Simulation summary

r2SCAN+rVV10 predicts that Ra3ThTe7 (No. 44) has a distance to the convex hull of 15 meV per atom, a cohesion energy of 4.13 eV per atom, a theoretical density of 6.76 g/cm3 and a heat of formation with spin-orbit effects included of -1.502 eV per atom.
hybrid DFT (HSE06) predicts that BaZnH4 (No. 141) has a theoretical direct band gap of 3.41 eV and a theoretical band gap including spin-orbit coupling of 2.94 eV.
DFT (r2SCAN) predicts that Dy3Os (No. 62) has a ρλ along the worst axis of 33.7 ×10⁻¹⁶ Ω m².
r2SCAN+U gives PbCo2V2O8 (No. 110) a nearest-neighbour bond length d(V–O) of 1.70 Å, a nearest-neighbour bond length d(Co–O) of 2.05 Å and a nearest-neighbour bond length d(Pb–O) of 2.43 Å.